First-principles data

When a neutral vacancy on the K sublattice (VK) in K2TiRuO6 (#225) (40-site supercell, all Δμ = 0 relative to the elemental phases) is calculated with r2SCAN+rVV10, the formation energy is 4.5 eV.
When W substituting for Ga in zinc-blende GaP (F-43m) (1 in 16) is calculated with GGA-PBEsol, the substitution energy is 3.1 eV.
When the (010) surface of Cd2Zn3S5 (Cm) (7.8 Å film) is calculated with HSE, the electron affinity is 3.6 eV.
We ran HSE03 on Zn-site Al (AlZn) in Nb2CuZn3 (#194) (1/18 substitution) and found that its DOS within ~0.4 eV of EF is 0.682 states/eV per atom.